Computed values

| formula | space group | case | functional | remark | result |
|---|---|---|---|---|---|
| 3C-silicon carbide | F-43m | point defect Ir_Si | HSE06 | spin-orbit coupling matters here, and is left out; less sure for a partly filled d or f shell | (+/0) defect level above the top of the valence band 1.86 eV; (+/0) defect level below the bottom of the conduction band 0.37 eV |
| tetragonal zirconium dioxide | - | point defect Ag_Zr | r2SCAN with HSE06 band edges | less sure for a partly filled d or f shell; a charge may not be stable; the host's gap may be too narrow | (+/0) defect level above the top of the valence band 1.45 eV; (+/0) defect level below the bottom of the conduction band 4.26 eV; (0/−) defect level above the top of the valence band 1.56 eV; (0/−) defect level below the bottom of the conduction band 4.15 eV |